Relaxed structures from a DFT study of these cases:
- bulk polar (Pca21) ZrO2; stress-free
- bulk fcc Ir; stress-free
- a shorted capacitor of polar (Pca21) ZrO2 (001) between Ir(110) electrodes; 8 cation planes thick, fcc Ir strained to fit the film, abrupt single-domain model

They can include metastable forms, forms that only their symmetry keeps from distorting, and reference structures, such as a clean host or a free molecule. Many lattices were held, and may come from another functional. Learned potentials proposed many of the starting structures, and made any amorphous part.

A periodic stack of film and electrode (56 Ir, 96 O and 48 Zr atoms), relaxed in r2SCAN+rVV10 with its third lattice vector free:
200
Lattice="5.2694 0 0 0 15.1772 0 0.7954 2.518 31.0017" pbc="T T T"
Zr 2.428 2.575 0.045
Zr 5.059 9.89 0.048
Zr 5.06 4.788 0.094
Zr 2.424 7.675 0.098
O 3.354 0.821 0.593
O 0.719 11.644 0.591
O 0.69 1.49 0.669
O 3.298 5.896 0.678
O 0.663 6.566 0.681
O 3.324 10.976 0.672
O 4.015 13.603 1.137
O 1.38 14.038 1.14
O 3.979 3.471 1.33
O 1.35 3.886 1.33
O 3.984 8.576 1.332
O 1.343 8.993 1.332
Zr 0.135 12.635 2.45
Zr 2.77 15.007 2.45
Zr 0.145 2.49 2.57
Zr 2.765 4.896 2.57
Zr 0.131 7.567 2.572
Zr 2.779 9.974 2.572
O 4.535 0.789 3.186
O 1.932 1.527 3.198
O 4.555 5.849 3.227
O 1.921 6.614 3.227
O 4.567 10.936 3.197
O 1.899 11.674 3.188
O 3.822 13.618 3.716
O 1.187 14.022 3.717
O 3.84 3.5 3.825
O 1.207 3.894 3.824
O 3.842 8.569 3.825
O 1.206 8.963 3.826
Zr 2.437 12.656 5.035
Zr 5.072 14.986 5.035
Zr 2.443 2.523 5.09
Zr 5.076 4.868 5.103
Zr 2.441 7.596 5.104
Zr 5.079 9.942 5.09
O 3.299 0.797 5.731
O 0.648 1.538 5.718
O 3.283 10.926 5.717
O 0.665 11.667 5.732
O 3.289 5.859 5.752
O 0.654 6.606 5.751
O 4.008 13.614 6.294
O 1.374 14.029 6.294
O 4.004 3.497 6.354
O 1.371 3.898 6.352
O 4.006 8.568 6.352
O 1.369 8.968 6.353
Zr 5.408 2.52 7.619
Zr 2.773 4.88 7.628
Zr 5.406 7.588 7.628
Zr 2.773 9.947 7.619
Zr 5.41 12.648 7.592
Zr 2.774 14.996 7.591
O 4.557 0.794 8.263
O 1.928 1.547 8.259
O 4.561 5.854 8.278
O 1.926 6.613 8.276
O 4.563 10.92 8.258
O 1.923 11.675 8.263
O 3.845 3.496 8.884
O 1.208 3.904 8.883
O 3.842 8.564 8.882
O 1.209 8.971 8.882
O 3.841 13.616 8.852
O 1.207 14.029 8.852
Zr 2.437 12.65 10.139
Zr 5.071 14.995 10.136
Zr 2.436 2.529 10.152
Zr 5.072 4.878 10.161
Zr 2.436 7.589 10.157
Zr 5.07 9.944 10.152
O 0.64 1.559 10.781
O 3.272 5.841 10.788
O 0.637 6.626 10.787
O 3.271 10.906 10.776
O 0.639 11.689 10.777
O 3.278 15.965 10.781
O 3.995 3.49 11.424
O 1.361 3.912 11.421
O 3.995 8.557 11.418
O 1.359 8.976 11.419
O 3.997 13.615 11.403
O 1.363 14.037 11.405
Zr 5.415 2.508 12.681
Zr 2.783 4.874 12.681
Zr 5.409 7.584 12.682
Zr 2.774 9.947 12.679
Zr 5.418 12.656 12.667
Zr 2.78 15.021 12.67
O 1.971 1.609 13.265
O 4.597 5.808 13.261
O 1.969 6.653 13.258
O 4.604 10.879 13.25
O 1.961 11.723 13.252
O 4.603 15.919 13.265
O 3.869 3.466 13.975
O 1.225 3.925 13.972
O 3.864 8.547 13.96
O 1.23 8.985 13.96
O 3.86 13.605 13.959
O 1.233 14.064 13.961
Zr 2.397 2.578 15.219
Zr 5.036 4.858 15.204
Zr 2.442 7.544 15.17
Zr 5.078 9.989 15.167
Zr 2.401 12.673 15.191
Zr 5.031 14.952 15.208
O 0.559 6.682 15.638
O 3.193 10.851 15.631
O 0.602 1.578 15.671
O 3.2 5.743 15.667
O 0.568 11.789 15.66
O 3.239 15.952 15.671
O 3.937 8.509 16.517
O 1.3 9.026 16.515
O 3.923 3.477 16.565
O 1.254 3.979 16.573
O 3.89 13.553 16.563
O 1.29 14.055 16.553
Zr 5.451 7.543 17.549
Zr 2.816 9.995 17.544
Zr 5.38 2.389 17.634
Zr 2.746 15.136 17.629
Zr 2.789 4.836 17.779
Zr 5.429 12.704 17.773
O 2.032 6.734 17.867
O 4.66 10.814 17.862
O 2.065 1.878 18.022
O 4.699 15.645 18.03
O 4.572 5.798 18.08
O 1.935 11.735 18.086
Ir 1.889 3.044 19.872
Ir 1.874 6.821 19.941
Ir 4.507 10.68 19.933
Ir 4.524 14.469 19.871
Ir 4.482 3.084 20.023
Ir 4.49 6.809 19.954
Ir 1.848 10.705 19.95
Ir 1.854 14.433 20.019
Ir 3.169 8.75 21.181
Ir 5.805 8.762 21.183
Ir 0.545 16.337 21.246
Ir 3.181 16.352 21.244
Ir 3.168 4.935 21.293
Ir 5.812 4.938 21.261
Ir 3.175 12.572 21.254
Ir 5.801 12.583 21.29
Ir 1.857 3.047 22.625
Ir 1.849 6.883 22.577
Ir 4.487 6.87 22.609
Ir 1.858 10.648 22.605
Ir 4.488 10.628 22.572
Ir 4.489 14.463 22.624
Ir 4.498 3.055 22.739
Ir 1.859 14.458 22.739
Ir 3.173 5 24.019
Ir 5.814 5.001 24.013
Ir 3.174 8.762 24.019
Ir 5.808 8.757 24.025
Ir 3.182 12.511 24.008
Ir 5.809 12.511 24.015
Ir 3.177 16.338 24.031
Ir 5.81 16.351 24.032
Ir 1.856 3.089 25.374
Ir 4.492 3.106 25.407
Ir 1.848 6.809 25.435
Ir 4.488 6.815 25.443
Ir 1.867 10.703 25.443
Ir 4.503 10.706 25.436
Ir 1.86 14.404 25.4
Ir 4.491 14.419 25.377
Ir 3.174 8.744 26.748
Ir 5.812 8.771 26.746
Ir 3.173 16.333 26.7
Ir 5.81 16.352 26.701
Ir 3.174 4.846 26.99
Ir 5.819 4.859 26.96
Ir 3.176 12.656 26.973
Ir 5.803 12.671 26.997
Ir 1.867 6.906 28.044
Ir 4.492 10.608 28.041
Ir 4.5 6.912 28.056
Ir 1.858 10.605 28.055
Ir 1.864 2.906 28.242
Ir 4.472 2.91 28.196
Ir 1.847 14.607 28.203
Ir 4.504 14.609 28.248
O 1.84 16.304 29.532
O 4.471 16.393 29.53
O 4.5 6.197 29.883
O 1.885 6.259 29.89
O 4.513 11.246 29.891
O 1.857 11.297 29.889
Zr 3.255 15.194 30.89
Zr 5.891 17.484 30.893
